compound	case	theory	remark	lower limit of log10 r$_{uptake}$(Cu(111)) − log10 r$_{uptake}$(SiO$_2$) at 150 °C	lower limit of log10 r$_{uptake}$(Cu(111)) − log10 r$_{uptake}$(SiO$_2$) at 250 °C	upper limit of the common logarithm of the uptake rate on Cu(111) divided by that on SiO$_2$, 150 °C	upper limit of the common logarithm of the uptake rate on Cu(111) divided by that on SiO$_2$, 250 °C
bare Cu(111) vs. a-SiO$_2$ (4.1 OH/nm²)	initial uptake of (cyclopentadienyl)tris(dimethylamido)hafnium after the inhibitor benzenethiol (100 Pa; a layer with a one-molecule gap in each cell wherever it stays), at 10 Pa precursor	transition-state theory on rev-vdW-DF2//r2SCAN+rVV10 (no better than guessing on published processes)	this method missed its lab check on sticking probabilities; first steps on ideal surfaces, not a film's selectivity; one patch of a glass that a learned potential made; the limits are for a further step that takes 1 s or no time; the slab has a lower form; this approach missed its lab check on selectivity; uptake on Cu(111) is rough	-34.0	-28.8	-23.3	-20.1